{"compound": "pristine Ru(0001)", "system": "one impact of a neutral 75 eV Ar atom, incident along the normal, on a line that passes 0.77 Å from Ru at the top and 1.30 Å from Ru 2.0 Å below the top, slab at 0 K", "method": "r2SCAN molecular dynamics", "remark": "not checked against measurements; not converged with the k-mesh; one trajectory, not a mean", "post-relaxation number of broken bonds between the remaining slab atoms": 28, "newly formed bond count in the slab among the atoms that remain, after relaxation": 20}
{"compound": "monolayer MoS2", "system": "one impact of a neutral 25 eV Kr atom, incident along the normal, on a line that passes 1.44 Å from S at the top and 1.89 Å from S at the top, slab at 0 K", "method": "r2SCAN molecular dynamics", "remark": "not checked against measurements; one trajectory, not a mean", "residual broken-bond count in the slab": 0.00}
{"compound": "initially bare TiN(100), after 11.2 exchanges per nm² of N for 2 O", "system": "one impact of a neutral 25 eV Ar atom, incident along the normal, on a line that passes 1.72 Å from O 0.4 Å above the top and 1.61 Å from O 0.2 Å above the top, slab at 0 K", "method": "r2SCAN molecular dynamics", "remark": "not checked against measurements; one trajectory, not a mean", "residual broken-bond count in the slab": 0.00}
{"compound": "bare (-111)-oriented monoclinic HfO2 surface", "system": "one impact of a neutral 50 eV Kr atom, incident along the normal, aimed at a point 0.1 Å from the highest Hf atom, on a line that passes 1.69 Å from O at the top and 0.10 Å from Hf 0.9 Å below the top, slab at 0 K", "method": "r2SCAN molecular dynamics", "remark": "not checked against measurements; one trajectory, not a mean", "residual broken-bond count in the slab": 0.00}